Computed values

## cubic Y$_2$O$_3$ (Ia$\bar{3}$), germanium-for-yttrium substitution complexed with a germanium-for-yttrium substitution, charge +2, on the Y site with 6 O at 2.25 to 2.33 Å, atom: O with 1 Ge at 1.79 Å and 2 Y at 2.40 to 2.42 Å, 1.8 Å from the defect
r²SCAN results
net Bader charge on O in the ground state: -1.36 e
Bader charge difference Δq of O (defective minus pristine crystal): 0.11 e

## Q³ α-cristobalite SiO$_2$(101) surface (4.9 SiOH nm⁻²), band of the O-H stretch of OH bonded to La (one mode per cell) at the reacting site before the step La-O-H* + HfCl4 → La-O-HfCl3* + HCl (earlier: LaCp3 binds at O-H and loses Cp as CpH, then H2O replaces the grafted group's Cp with OH, releasing CpH (twice)), 1.6 nm² cell
r²SCAN+rVV10 results
remark: other bonds also changed, which the equation doesn't show
⟨d⟩ of the stretching bonds: 0.957 Å
longitudinal interatomic force constant (Cartesian IFC) of the bond: 51.5 eV/Å²

## the reaction HCOOH* → COOH* + H* on Rh(211) precovered with 5.6 Cl per nm², 1.07 nm² cell
harmonic transition-state theory on r²SCAN+rVV10//rev-vdW-DF2 results
remark: the same calculation in rev-vdW-DF2 missed its lab check on clean surfaces' barriers; the barrier may be too high, as the path starts above the reactants' lowest state; any barrier to entering the layer is left out; the slab's lower magnetic state isn't used
log10 of the reactive uptake coefficient at 300 °C, excluding site blocking by the layer: -2.6

## reaction Al(N(CH3)2)2(iPr-amd)* → Al(N(CH3)2)2* + iPr-amd* on Al-terminated Ni2Al3(10-11), iPr-amd: N,N'-diisopropylacetamidinate
rev-vdW-DF2 results
Al-N bond length in the transition state (breaking bond): 2.64 Å
magnitude of the imaginary vibrational wavenumber at the saddle point, slab kept rigid: 79 cm-1
net Bader charge of the adsorbate at the transition state: -1.61 e
ZPE(TS) − ZPE(reactant state): -0.05 eV

## gas-phase abstraction from the tantalum complex Ta(N(CH$_3$)$_2$)5 by H, yielding Ta(CH$_3$NCH$_2$)(N(CH$_3$)$_2$)4 and H$_2$
transition-state theory with Eckart tunneling on PW6B95-D3(BJ)//ωB97X-D3(BJ) results
remark: not checked against measurements
log₁₀ of the rate coefficient in cm³ molecule⁻¹ s⁻¹ at 100 °C in the high-pressure limit: -10.8
log₁₀ of the rate coefficient in cm³ molecule⁻¹ s⁻¹ at 200 °C in the high-pressure limit: -10.7
log₁₀ of the rate coefficient in cm³ molecule⁻¹ s⁻¹ at 300 °C in the high-pressure limit: -10.7
log₁₀ of the rate coefficient in cm³ molecule⁻¹ s⁻¹ at 400 °C in the high-pressure limit: -10.6

## AlH$_2$F adsorbed on the ZrAl$_3$(110) surface, D0₂₃ structure, Al-terminated
optB88-vdW//rev-vdW-DF2 results
remark: the same calculation in rev-vdW-DF2 missed its lab check
E$_{ad}$ (negative = bound): -2.00 eV
formation energy with Al(s), HF(g) and H$_2$(g) as reference states: -2.67 eV

## amorphous oxide of Ga and Zn in the atomic ratio 5:1, O atom (neighbours Ga at 1.83 Å (which has 4 O), Ga at 1.84 Å (4 O), Zn at 2.00 Å (4 O)), defect-free, quenched sample 5, 1 eV broadening, energy scale calibrated to ZnO's measured peak
LAK with a full core hole on r²SCAN geometries results
remark: such values missed their lab check; a learned potential made the glass
photon energy at which the O K-edge absorption cross section first reaches 0.25 Mb: 532.81 eV
O K-edge XAS centroid (528–548 eV): 538.36 eV
photon energy of the 1st of 2 absorption maxima at the oxygen K edge: 534.9 eV
energy of the 2nd of 2 peaks in the O K-edge XANES: 538.6 eV

## amorphous Ga2O3, O vacancy with one H 2.5 Å away (charge 0; as H on metal; the missing O was bonded to 3 Ga; the metals nearest to the vacant site are Ga at 1.8 Å, Ga at 1.8 Å, Ga at 2.5 Å, Ga at 3.1 Å and Ga at 3.4 Å)
HSE results
remark: not checked against measurements; a learned potential made the glass
E(q) − [E(q+1) + E(q−1)]/2 (positive means charge state q is never stable): 1.32 eV

## clean 2×1-reconstructed Si$_{0.25}$Ge$_{0.75}$(001) surface, band of the scissor of AsH2 bonded to Si (one mode per cell) at the reacting site after the step AsH3(g) → AsH2* + H* (at the two atoms of one dimer (bare Si and bare Si)), 2.5 nm² cell
rev-vdW-DF2 results
remark: the product may have lower forms
harmonic wavenumber: 938 cm-1

## Li and Ti co-doped wurtzite GaN (2.08% and 4.17% of cation sites, respectively), stress-free, one quasi-random Ga45Ti2LiN48 cell, uniform polarization reversal through the layered hexagonal structure
r²SCAN results
remark: not checked against measurements
polarization reversal barrier: 425.2 meV per formula unit
energy of the polarization-reversed state with respect to the starting state, for a fixed dopant arrangement: -0.7 meV per formula unit
spontaneous polarization P$_s$ (half the switched charge along c): 132.5 μC cm⁻²

## gaseous Rh(C5Me5), name: (pentamethylcyclopentadienyl)rhodium
binary-encounter-Bethe (BEB) theory on G0W0 levels//ωB97X-D3(BJ) results
remark: not checked against measurements
peak electron-impact total ionization cross section (TICS): 37.1 Å²
electron energy at the ionization cross section maximum: 69 eV

## hexagonal La$_2$O$_3$ (P$\bar{3}$m1), iron-for-lanthanum substitution, net spin 4 μB at charge -1 and 3 μB at charge -2
r²SCAN results
remark: it has rearranged away from the named sites
ΔQ (-1/-2): 8.06 amu^½ Å
maximum atomic displacement between charge states -1 and -2: 0.93 Å

## wurtzite GaN, oxygen-for-nitrogen substitution complexed with the hydrogen interstitial, net spin 0 μB at charge +2 and 1 μB at charge +1, in a metastable form at charge +2
HSE06 + one-dimensional multiphonon theory results
remark: one charge is never the lowest (negative U); the pair isn't bound at some charges; from an extrapolated curve; near or past the s-wave limit, so it only shows fast capture; such values missed their lab check badly, and real capture can be far faster
electron capture cross section by direct multiphonon emission at 300 K for the defect in charge state +2: 2.2e-13 cm²
electron capture cross section by direct multiphonon emission at 450 K for the defect in charge state +2: 3.5e-13 cm²
direct multiphonon electron capture coefficient at 300 K for the defect in charge state +2: 5.7e-06 cm³/s
thermal activation energy of σ$_n$ near 300 K, electron capture at q = +2: 0.04 eV

## SiO2 on Si3N4, interstitial O (charge +1; spin moment 1 μB; 0.6 Å into the amorphous Si3N4 from the interface; nearest its centre are O at 0.0 Å, Si at 1.6 Å and Si at 1.6 Å) in a stack
PBEsol on HSE06 geometries results
remark: atoms' shifts narrowly missed their lab check; one small model of the interface
defect-induced initial-state N 1s core-level shift for one atom 3.0 Å from the defect center: 0.70 eV
defect-induced initial-state O 1s core-level shift for one atom 3.3 Å from the defect center: 0.24 eV
defect-induced initial-state Si 2p core-level shift for one atom 3.3 Å from the defect center: 0.61 eV
defect-induced initial-state N 1s core-level shift for one atom 3.4 Å from the defect center: 2.89 eV
defect-induced initial-state N 1s core-level shift for one atom 3.6 Å from the defect center: 0.87 eV
defect-induced initial-state Si 2p core-level shift for one atom 3.6 Å from the defect center: 0.56 eV

## decomposition of SiH$_2$Cl$_2$* to SiH$_2$Cl* + Cl* on Ni/Si-terminated NiSi(111) preloaded with 6.9 Cl/nm², 1.16 nm² cell
rev-vdW-DF2 results
remark: this method missed its lab check on clean surfaces' barriers
activation energy from the adsorbed reactant: 1.25 eV
transition-state energy referenced to the vapour-phase reactant: 0.88 eV

## AlF$_3$ (bulk) (R-3c), etch reaction AlF3(s) + 2 CF3COOH(g) → AlF(CF3COO)2(g) + 2 HF(g)
rev-vdW-DF2//r²SCAN+rVV10 results
remark: only r2SCAN+rVV10 has a lab check's verdict
overall energy of reaction per atom etched: 2.88 eV